First-principles data

RPBE run on CrB-type manganese monoboride(111) surface, slab: large finished: RPBE ΔE_ads(*H) = -0.34 eV, RPBE ΔE_ads(*N) = -0.60 eV, ΔE_H* − ΔE_N* (RPBE) = 0.25 eV
RPBE run on ScCoPt5Sn in P4/mmm, (112) surface finished: RPBE ΔE_ads(*H) = -0.50 eV, RPBE-calculated adsorption energy E_ads for OH = -0.35 eV, RPBE adsorption energy of H relative to that of OH = -0.15 eV
RPBE run on calcium tungsten oxide Ca4WO7 in P21, no. 4, (001) surface finished: RPBE ΔE_ads(*H) = 0.31 eV
RPBE run on SrLaPTe(11-20) surface in R3m, no. 160 (remark: relaxed again to a volume 10% larger than its try's) finished: RPBE ΔE_ads(*H) = 0.45 eV